Computed values

## amorphous InGaZnO4, In atom (with a share of the trapped electrons; neighbours O at 2.09, 2.11, 2.18 and 2.39 Å; nearest metal In at 2.68 Å; 4.05 Å from the defect) at interstitial H (charge -1; as a hydroxyl; nearest metals Ga at 2.5 Å, Zn at 2.7 Å, In at 3.0 Å, In at 3.2 Å and Zn at 3.6 Å)
LAK ΔSCF on r2SCAN geometries results
remark: not checked against measurements; a learned potential made the glass; metals trap two of the electrons, and in HSE06 such forms are almost never as stable as charge +1; includes a lasting rearrangement of the glass; without the cell's charged background, about 0.2 eV higher per unit of positive charge
EB(In 3d) − ⟨EB(In 3d, defect-free film)⟩: -0.34 eV

## amorphous In-Zn-O with In:Zn = 5:1, random atom, free of defects
r2SCAN ΔSCF results
remark: not checked against measurements; a learned potential made the glass
avg. ΔBE(In 3d) (4 sites, vs. mean In BE of the defect-free film): 0.10 eV
lowest of 4 site-resolved indium 3d binding-energy shifts, with the indium mean in the defect-free film taken as zero: -0.01 eV
highest of 4 site-resolved indium 3d binding-energy shifts, with the indium mean in the defect-free film taken as zero: 0.32 eV
1σ width of the In 3d core-level shift (CLS) distribution for 4 sites: 0.15 eV
avg. ΔBE(O 1s) (16 sites, vs. mean O BE of the defect-free film): 0.04 eV
lowest of 16 site-resolved oxygen 1s binding-energy shifts, with the oxygen mean in the defect-free film taken as zero: -0.64 eV